Simulation summary

Task: estimate the HSE06 result for substitutional Cl (Cl_Si) in diamond cubic silicon (Fd-3m) (charge 0, spin 1/2, about C1 symmetry, nucleus: Si with 3 Si at 2.31 to 2.32 Å, with the most spin) (remark: may be spin-contaminated).
Answer: ∫(ρ↑ − ρ↓) dV over the atom's Voronoi cell 0.508 electrons, local s-channel spin population (PAW-sphere projection) 0.028 electrons, Np↑ − Np↓ in the atom's PAW sphere 0.181 electrons and atomic d spin population ρd (PAW sphere) -0.002 electrons

Task: estimate the DD-PBE0 result for a-InGaZnO (In:Ga:Zn = 10:1:1) with one O atom replaced by Cl (remark: a learned potential made the glass; not checked against measurements; the sites that gave a value needn't be typical; some of the neutral vacancies are shallow in r2SCAN, and may ionise in a larger cell).
Answer: standard deviation over sites of the Fermi level, counted upwards from the conduction band minimum, at which the ion takes two electrons and parts into a neutral O vacancy and a distant ion (charge +1) 0.69 eV

Task: estimate the r2SCAN molecular dynamics result for the recoil ejection of NH3 from the surface of clean TiN(100) surface after addition of 22.4 H/nm² (0.71 nm² cell, 0 K, one simulation of a 1.163 eV kick along the outward normal to the whole NH3 unit, which is anchored by 1 N-Ti bond and whose N sits 0.64 Å below the top atom) (remark: may be off, as the trajectory didn't conserve energy well).
Answer: max atomic displacement (slab atoms, at the time of NH3 escape) 0.18 Å

Task: estimate the DD-RSH-CAM result for K on Al's site in GaAl3P4 (P-43m) (an ordered alloy).
Answer: (+/0) defect level above the top of the valence band 0.61 eV, (+/0) defect level below the bottom of the conduction band 1.85 eV, (0/-) defect level above the top of the valence band 1.18 eV, (0/-) defect level below the bottom of the conduction band 1.29 eV, (-/2-) defect level above the top of the valence band 1.59 eV and (-/2-) defect level below the bottom of the conduction band 0.87 eV

Task: estimate the r2SCAN+rVV10 on rev-vdW-DF2 geometries result for an ordered monolayer of the aminosilane C10H12F5NSi (O-H* + R-SiMe2(NMe2) → O-SiMe2R* + HNMe2, R = pentafluorophenyl) on 4H-SiC(0001):OH, with a 1:1 ratio of OH to top-layer Si atoms (remark: this kind of calculation missed its lab check; on the hexagonally stacked one of this polytype's two terraces).
Answer: energetically most favorable coverage on a per-molecule basis (out of 2.04, 2.44 and 3.05) 2.04 molecules/nm²

Q: What does r2SCAN+rVV10//rev-vdW-DF2 give for the reaction CHOH* → CH* + OH* on Al/Cu-terminated η2-CuAl(001) (axes b < c < a) (remark: not checked against measurements)?
A: The ΔrE for separately adsorbed species is -1.64 eV.

Task: estimate the RPBE//rev-vdW-DF2 result for SiH3CH3 adsorbed on Co/Si-terminated CoSi(100) precovered with 0.6 iPr-dad per nm² (1.56 nm² cell, iPr-dad: 1,4-diisopropyl-1,4-diazabutadiene) (remark: the same calculation in rev-vdW-DF2 missed its lab check on clean surfaces; an adsorbed state may be short-lived; it may split as it lands).
Answer: adsorption energy, with more negative values meaning stronger binding -0.50 eV

Task: estimate the LC-ωPBE-D3(BJ)/SMD//B3LYP-D4 result for the reaction of H3PO4 with GeH2(OH)–SeGeH3 (model compound for GeSe) that cleaves the Ge–Se linkage in aqueous solution (reactants plus 3 explicit H2O, etchant conc. 1 M, direct non-adduct route) (remark: this method missed its lab check; no saddle was found, so a constrained structure stands in for it).
Answer: free energy of activation (ΔG‡) measured from the separate reactants for replacing the Ge-Se bond with Ge-O at 25 °C 80.9 kJ/mol

Task: estimate the PBEsol on HSE06 geometries result for the Na–Li complex (Na_Zn–Li_Zn) in zincite (zinc oxide) (charge -1, spin 1/2, about C1 symmetry, nucleus: Na with 4 O at 2.15 to 2.28 Å, part of the defect, 2.28 Å from the atom with the most spin) (remark: the isotropic part lacks core polarization).
Answer: ²³Na isotropic hyperfine coupling constant -4.79 MHz and anisotropic ²³Na hyperfine constant b (A∥ = a + 2b) 3.02 MHz

Q: What does r2SCAN+rVV10 give for a reconstruction of the F-bearing fluorinated (-111) facet of m-HfO2, after HF adsorption (6.1 molecules nm⁻²) (lateral cell area of 1.31 nm²) (remark: a rebuilt layer, which a real surface needn't reach)?
A: The mean QTAIM (Bader) atomic charge of added H bonded to 1 O is 0.68 e and the average H–O bond length of added H bonded to 1 O is 1.006 Å.

Task: estimate the HISS result for a N interstitial (N_i) in HZO (Pc) (total magnetic moment 1 μB for q = +2 and 0 μB for q = +1, metastable configuration at q = +1) (remark: the host also self-traps holes; such barriers missed their lab check, and real ones can be far lower).
Answer: hole capture barrier Eb (classical, CCD, initial charge state q = +1) 0.05 eV and Marcus barrier height for hole trapping at the defect with charge +1 0.01 eV

Q: What does r2SCAN give for the polar Pca2₁ phase of ZrO2 with 3.12 cat.% Sc and H on 1.56% of anion sites (zero external stress, one special quasi-random Zr31ScO63H cell, domain-wall-free switching with interchange of the spacer and polar layers) (remark: not checked against measurements)?
A: The energy difference between the reversed and initial states at fixed dopant positions is 9.6 meV per formula unit and the half of the polarisation reversal 2P_s along the c-axis is 50.9 μC/cm2.

Q: What does HSE06 give for Ta on Bi's site in rhombohedral Bi2Se3 (R-3m) (remark: a further charge may be stable; this method missed its lab check)?
A: The highest thermodynamically stable charge state is 2 e and the lowest value of q among the stable charge states is 0.00 e.

Q: What does r2SCAN give for an O atom (bonded to 1 In and 3 Zn at 1.87 to 2.27 Å) in amorphous InGaZnO_x (In/Ga/Zn molar ratio 5/1/6) (pristine structure from quench run 5) (remark: such values missed their lab check; a learned potential made the glass)?
A: The C_Q(¹⁷O) is 2.54 MHz and the EFG asymmetry parameter η is 0.18.

Task: estimate the ωB97M-V/SMD//B3LYP-D4 result for the second saddle point along the reaction path for In–As bond rupture by HF in water-solvated In(OH)2(H2O)-AsH2 (cluster model for InAs) (no further explicit waters, etchant at 1 mol/L, a path on which the metal first binds the new group; at this point: In-F forms and H transfer).
Answer: In(central)–As(leaving) Wiberg index 0.64, IAO charge on the central In atom 1.49 e, IAO charge q(As) of the leaving atom 0.35 e and Wiberg bond order of the In–F bond being formed 0.12

Q: What does r2SCAN with a full core hole give for an O atom (neighbours In at 2.09 Å (which has 4 O), In at 2.15 Å (6 O), In at 2.16 Å (3 O); 2.3 Å from the defect) at an O vacancy (charge 0; the missing O was bonded to 2 In and 2 Zn; nearest metals In at 1.7 Å, Zn at 2.2 Å, In at 2.4 Å, Zn at 2.6 Å and Zn at 3.3 Å) in amorphous In-Zn mixed oxide with a molar In-to-Zn ratio of 2:1 (remark: such values missed their lab check; a learned potential made the glass)?
A: The E_onset(with defect) − E_onset(without defect) for the same atom's O K-edge absorption is -0.56 eV and the ΔE_centroid (O K-edge XAS, relative to the same atom without the defect) is -0.08 eV.